[r2SCAN] Ta4Ni3CuSi4 (space group Pm): total magnetic moment per atom = 0.0 μB per atom
[a fit to the RPA's screening (on r²SCAN's bands)] K2PbH2S3 (space group P1): screening wave vector = 1.17 Å⁻¹
[r²SCAN, averaged at 300 K] double perovskite Cs2AgAuCl6 (space group I4/mmm): direction-averaged hole mass = 0.48 mₑ
[r2SCAN] Nb2CS MAX phase: average volume per atom = 13 A^3/atom
[r²SCAN+rVV10] MgCl2·2H2O (space group C2/m): density ρ = 1.99 g/cm3, decomposition energy (negative if stable) = -5 meV atom⁻¹, cohesive energy = 3.68 eV atom⁻¹
[HSE06] ZnWO2Cl4 (space group Cm): calculated band gap = 2.8 eV
[r2SCAN] TlIO3 (space group R3m): maximum electromechanical coupling coefficient k_t² = 42.7 %, piezoelectric charge coefficient d33 along the direction of its maximum = 58.2 pC/N, largest e33 over all crystal orientations = 1.73 C/m², largest g33 over all crystal orientations = 309.1 mV m/N, dh = 46.5 pC/N, maximum shear piezoelectric coefficient = 86.2 pC/N
[HSE06] lead chlorobromide (PbBrCl) (space group Pnma): calculated band gap = 4.3 eV
[HSE06] RbScZnPo3 (space group Cmcm): calculated band gap = 1.3 eV
[at 1064 nm, r²SCAN carried to HSE06's gap by Miller's rule] Tl2V4O10(TeO3) (space group P1), wavelength: 1064: maximum phase-matched d_eff at 1064 nm = 11.44 pm/V, nonlinear optical figure of merit d²/n³ for phase matching at 1064 nm = 12.77 pm²/V², powder d_eff (λ = 1064 nm) = 11.85 pm/V, maximum SHG coefficient d for parallel pump and harmonic polarizations at 1064 nm = 20.79 pm/V
[r2SCAN] BaNb6O16 (space group Amm2): formation energy per atom = -3.0 eV atom⁻¹
[r²SCAN, harmonic] Li4Si2H (space group Cmmm): lowest Γ-point optical phonon frequency (r2SCAN, negative if imaginary) = 154 1/cm, r2SCAN frequency of the highest-lying Γ phonon before the LO-TO correction = 1058 1/cm, DFT (r2SCAN) frequency of the lowest-lying period-doubling lattice mode (imaginary taken as negative) = -60 1/cm, most negative vibrational frequency with the r2SCAN meta-GGA (0 if all frequencies are real) = -60 1/cm, maximum phonon energy ħω_max (r²SCAN) = 1084 1/cm
[r2SCAN] Zr4BN3 (space group Pm-3m): decomposition energy (negative if stable) = 13 meV atom⁻¹, N(EF) = 0.30 per eV per atom
[HSE06] AIS (AgInS2) (space group R-3m): calculated band gap = 1.0 eV [experiment: AgInS2 (chalcopyrite, I-42d): band gap 1.88 eV (300 K, direct)]
[HSE06] Sr2AcN2Cl (space group P-3m1): calculated lowest direct bandgap = 1.86 eV
[r2SCAN] Be4ON2 (space group Fd-3m): average volume per atom = 7 A^3/atom
[r2SCAN] Ba2Ni (space group Pa-3): total magnetic moment per atom = 0.0 μB per atom
[r²SCAN+rVV10] silver(I) nitrate (AgNO3) (space group R3c): formation energy per atom = -0.3 eV atom⁻¹ [experiment: AgNO3 (Pbca): formation enthalpy -124.4 kJ/mol, or -0.2579 eV/atom (298 K)]
[r²SCAN+rVV10] LiTlHgTe2 (space group I-4m2): density ρ = 7.55 g/cm3, decomposition energy (negative if stable) = 23 meV atom⁻¹, cohesive energy = 2.45 eV atom⁻¹
[r²SCAN+rVV10, averaged at 300 K] Cu2FeGaTe4 (space group P-4m2): direction-averaged hole mass = 0.83 mₑ
[r²SCAN+rVV10] β-AgI (space group P63mc): formation energy per atom = -0.2 eV atom⁻¹ [experiment: formation enthalpy -62 kJ/mol (hexagonal, 298 K)]
[r2SCAN] CaAl2Si2 (space group P-3m1): lowest Drude plasma frequency in any crystal direction = 0.91 eV, ωp (maximum over directions) = 1.51 eV, Fermi velocity (RMS average) = 3.92 10⁵ m/s, resistivity–mean free path product = 113.8 10⁻¹⁶ Ω m², ρλ figure of merit along the optimum axis = 93.1 10⁻¹⁶ Ω m², highest ρλ among the transport axes = 205.1 10⁻¹⁶ Ω m²
[DD-r²SCANH with spin-orbit coupling] Cu4TiSe4 (space group P-43m): Eg^dir − Eg (DD-r2SCANH) = 0.11 eV
[PBEsol] filled skutterudite UPt4Ge12: fully quasi-harmonic average linear thermal expansivity at 300 K using the PBEsol functional = 11.2 10⁻⁶/K, fraction of the positive expansion contribution compensated by NTE modes (mode Grüneisen parameter γi < 0) at 300 K, calculated with PBEsol = 4 %